First-principles data

Compound & Symmetry & System & Method & Remark & Result \\
\hline
H(ads) on Rh(111) predosed with Cl to 4.0 atoms per nm² & - & 1.01 nm² cell & r²SCAN+rVV10//rev-vdW-DF2 & the same calculation in rev-vdW-DF2 missed its lab check on clean surfaces; the slab's lower magnetic state isn't used & formation energy referenced to gas-phase H2 -0.44 eV; adsorption energy difference from the bare surface (positive if weaker) 0.20 eV \\
amorphous Si46N32C26H28 (SiCN:H, [H] = 21 at.%) & - & one triplet O2 molecule & r²SCAN on r²SCAN+rVV10 geometries & not checked against measurements; the glass is a bond-switching model; the search can miss sites where the gas takes an electron or reacts; for the intact gas, which may also react with the glass; in some cells the gas is partly an ion, which semilocal DFT favours, or some of the gas's spin passes to the glass, or another electronic state may be lower & solution energy E_sol at the lowest-energy site (gas-phase reference, negative = bound, median over 5 simulation cells) -0.05 eV \\
gas-phase ligand exchange Rh(C2H4)2Cp + Al(CH3)3 → Rh(C2H4)2(CH3) + Al(CH3)2Cp & - & - & ωB97M-V//ωB97X-D3(BJ) & - & Eckart tunnelling factor κ at 100 °C for the highest TS 1; Eckart tunnelling factor κ at 200 °C for the highest TS 1; Eckart tunnelling factor κ at 300 °C for the highest TS 1; Eckart tunnelling factor κ at 400 °C for the highest TS 1 \\
Al3Pt2 & P-3m1, trigonal & point defect V(Pt) & r²SCAN & - & relaxation volume in a 135-site supercell -4.0 Å³ \\
mono-Cl-terminated Ge(111), one Cl per top-layer Ge & - & etch step (*Ge)3GeCl + H(g) → (*Ge)2GeHCl + *Ge• (H• breaking the Ge-Ge back bond), 1.25 nm² cell & transition-state theory on HSE06-D3(BJ)//r²SCAN+rVV10 with a ωB97M-V cluster correction & r2SCAN+rVV10 missed its lab check on barriers; semilocal DFT tends to lower or remove radicals' barriers; the saddle may be that of another motion & log10 of the reaction rate per free site (s⁻¹) from the gas at 1 Torr and 25 °C 0.9; log10 of the reaction rate per free site (s⁻¹) from the gas at 1 Torr and 250 °C 2.7; log10 of the reaction rate per free site (s⁻¹) from the gas at 1 Torr and 600 °C 3.7 \\
amorphous indium gallium zinc oxide with an atomic ratio of In:Ga:Zn = 1:1:4 & - & O atom (bonded to 1 In and 2 Zn; 2.93 Å from the defect) at an O vacancy holding two H (charge 0; as two H on metals; the missing O was bonded to 1 Ga and 2 Zn; nearest metals Zn at 1.8 Å, Zn at 1.9 Å, Ga at 2.4 Å, Zn at 3.3 Å and Ga at 3.3 Å) & HSE06 on r²SCAN geometries & such values missed their lab check; a learned potential made the glass & C_Q(¹⁷O) 4.60 MHz \\
initially clean m-HfO2(001) with 2.8 HF/nm² adsorbed (rearranged structure) & - & reaction HF(g) → HF(surface, split or whole), 1.05 nm² cell & (RPA+rSE)@PBEsol//r²SCAN+rVV10 & not checked against measurements; a rebuilt layer, which a real surface needn't reach; rSE may overbind here & avg. reaction energy, zero to current coverage -2.55 eV \\
Li2Pd & P6/mmm & r2SCAN structure & LAK & the lattice has imaginary phonons at 295 K in one or more functionals & resistivity–mean free path product for transport along a, constant-λ approximation 19.3 ×10⁻¹⁶ Ω m²; ρ₀λ product along c (constant mean free path approximation) 7.35 ×10⁻¹⁶ Ω m²; ρ0λ from the directionally averaged conductivity in the constant-mean-free-path approximation 12.5 ×10⁻¹⁶ Ω m² \\